First-principles data

AsF3 (space group Ama2, no. 40); HSE06+D3; theoretical E_gap 6.85 eV